r2SCAN run on PtCuAl6 (Pmmm), V_Cu⁰ defect, supercell of 32 atoms finished: density of states within about 0.4 eV of the Fermi energy = 0.364 states/eV per atom
HSE06 run on Pb5Sn2S5Se2 (Cm), Se_S⁰ defect (site 2 of 5), supercell of 42 atoms finished: mean outward relaxation of the nearest neighbours around the defect = 0.057 Å, maximum displacement of a host atom from its unrelaxed position = 0.059 Å
BEEF-vdW run on (10-10) Hf2Zr3N4 surface (P-3m1), 5.6 Å slab finished: E_vac − E_F = 3.9 eV
r²SCAN+rVV10+SOC run on MgSc2Hf (P4/mmm), V_Sc⁰ defect, supercell of 48 atoms finished: density of states within about 0.4 eV of the Fermi energy = 0.963 states/eV per atom
PBEsol run on SrPbCrReO6 (F-43m) (remark: doubtful) finished: ΔE_f = -1.9 eV/atom
AM05 run on Ge13Si (R3) (remark: doubtful: it includes the strain energy of another functional's geometry) finished: ΔE_f = 0.0 eV/atom
AM05 run on (110) Pt2AgB surface (P21/m), 12.5 Å slab finished: E_vac − E_F = 4.9 eV
HSE06 run on (11-20) potassium bisulfide surface (R3m), 4.9 Å slab finished: IP = 5.7 eV
PET-OMat-S (machine-learned potential) run on (110) V4WIr5 surface (P4/mmm), 7.7 Å slab finished: specific surface energy = 2.9 J m-2
LDA run on nadorite (PbSbO2Cl) (remark: doubtful: it includes the strain energy of another functional's geometry) finished: ΔE_f = -1.5 eV/atom
PBEsol run on SrCaZn2Cl8 (I-4) (remark: doubtful) finished: hole conductivity effective mass (directional harmonic mean) = 1.497 m0
MACE-MPA-0 (machine-learned potential) run on (010) Ta2NbW3 surface (Cmmm), 6.8 Å slab finished: specific surface energy = 2.9 J m-2
HSEsol+SOC run on CdSiPAs (I212121), Bi_As defect, 6.25% Bi doping finished: computed largest energy gap near the Fermi level = 1.572 eV, computed E_LUMO − E_HOMO = 1.572 eV
GAM run on GdFeO3-type lanthanum titanium trioxide, Se_O defect (4-fold site), site fraction 1/24 (remark: doubtful: it includes the strain energy of another functional's geometry) finished: substitutional energy = 5.3 eV
r2SCAN run on Mn2FePtNi2 (P4mm), (110) surface, 3.8 Å film finished: magnetic moment = 2.3 μ_B/atom
PBEsol run on ordered In0.6Ga0.4As0.4Sb0.6 (F222), Cd_In defect (next to 4 As), site fraction 1/9 finished: substitutional energy = 0.6 eV